Calculated properties

| compound | system | functional | remark | result |
|---|---|---|---|---|
| bare amorphous Al2O3 | one impact of a neutral 25 eV Ar atom, normal incidence (polar angle 0°), impact parameter 0.1 Å to the highest atom (O), 0.10 Å to top O and 1.49 Å to Al 0.5 Å below the top, slab temperature 0 K, depths below the host's topmost atom, negative above | r²SCAN molecular dynamics | the total energy wasn't well conserved; one trajectory, not a mean; a learned potential made the glass | kinetic energy of the slab (at 338.8 fs) 6.71 eV |
| initially clean Si(100)-p(2×2) buckled-dimer surface with Cl at a coverage of 10.2 × 10¹⁴ cm⁻² | one impact of a neutral 35 eV Ar atom, θi = 0°, aim point 0.1 Å off the centre of the largest gap between the top atoms, impact parameters 0.29 Å to Cl (1.1 Å below the top) and 0.60 Å to Si (3.0 Å below the top), T = 0 K, depth zero at the host's topmost atom and positive inward | r²SCAN molecular dynamics | one trajectory, not a mean | kinetic energy of the slab (at 1 fs) 0.00 eV; kinetic energy of the slab (at 6 fs) 0.00 eV; kinetic energy of the slab (at 11 fs) 0.01 eV; kinetic energy of the slab (at 16.3 fs) 0.52 eV; kinetic energy of the slab (at 21.5 fs) 6.99 eV; kinetic energy of the slab (at 24.8 fs) 16.22 eV |
| WSe2 monolayer | one impact of a neutral 5 eV H atom, 0° (normal) incidence, 0.51 Å from Se at the surface top and 1.48 Å from W 1.7 Å below the top, 0 K, depth below the topmost host atom, negative for positions above it | r²SCAN molecular dynamics | one trajectory, not a mean | kinetic energy of the slab (at 11.4 fs) 0.13 eV; kinetic energy of the slab (at 13.5 fs) 0.12 eV; kinetic energy of the slab (at 17.6 fs) 0.11 eV; kinetic energy of the slab (at 21.7 fs) 0.10 eV; kinetic energy of the slab (at 25.8 fs) 0.08 eV; kinetic energy of the slab (at 29.9 fs) 0.06 eV |
| initially bare TiN(100), after 11.2 exchanges per nm² of N for 2 O | one impact of a neutral 25 eV Ar atom, 0° incidence, line of flight 1.72 Å from an O atom sitting 0.4 Å above the top and 1.61 Å from another O atom sitting 0.2 Å above the top, T_slab = 0 K, depths below the topmost host atom (negative above) | r²SCAN molecular dynamics | one trajectory, not a mean | kinetic energy of the slab (at 40 fs) 12.10 eV; kinetic energy of the slab (at 53.8 fs) 9.39 eV; kinetic energy of the slab (at 72.6 fs) 7.84 eV; kinetic energy of the slab (at 97.9 fs) 7.48 eV; kinetic energy of the slab (at 134.8 fs) 8.71 eV; kinetic energy of the slab (at 151.6 fs) 9.97 eV |
| initially clean W(110) carrying 7.1 Cl per square nanometre | one impact of a neutral 25 eV Ar atom, perpendicular incidence, path 1.48 Å from Cl lying 1.9 Å above the top and 0.57 Å from W lying at the top itself, slab temperature 0 K, depths referenced to the highest host atom, positive downward | r²SCAN molecular dynamics | one trajectory, not a mean | kinetic energy of the slab (at 44 fs) 6.87 eV; kinetic energy of the slab (at 70.7 fs) 12.78 eV; kinetic energy of the slab (at 95.7 fs) 9.68 eV; kinetic energy of the slab (at 119.5 fs) 8.00 eV; kinetic energy of the slab (at 143.2 fs) 6.16 eV; kinetic energy of the slab (at 186 fs) 7.64 eV |
| bare Si0.5Ge0.5(100), with buckled dimers (p(2×2)) | one impact of a neutral 50 eV Ar atom, incident along the normal, aimed at a point 0.1 Å from the highest Si atom, on a line that passes 0.10 Å from Si 0.9 Å below the top and 1.97 Å from Ge 3.1 Å below the top, slab at 0 K, depths below the host's highest atom, negative above it | r²SCAN molecular dynamics | one trajectory, not a mean | kinetic energy of the slab (at 0.8 fs) 0.00 eV; kinetic energy of the slab (at 5 fs) 0.00 eV; kinetic energy of the slab (at 9.2 fs) 0.00 eV; kinetic energy of the slab (at 13.4 fs) 0.02 eV; kinetic energy of the slab (at 17.9 fs) 2.02 eV; kinetic energy of the slab (at 20.1 fs) 11.76 eV |